Calculated properties

When the copper rhenium nitride CuReN2 in No. 194 is calculated with r²SCAN, the magnetic moment per atom is 0.00 Bohr magnetons per atom.

When LiMg3Co4Mn8S16 in No. 115 is calculated with r²SCAN, the magnetic moment per atom is 0.84 Bohr magnetons per atom.

When forsterite (magnesium orthosilicate) is calculated with HSE, the magnetic moment per atom is 0.00 Bohr magnetons per atom.

When Sr8Co3MnGa4As4O12 in No. 111 is calculated with r²SCAN (remark: the magnetic order is undecided), the magnetic moment per atom is 0.06 Bohr magnetons per atom.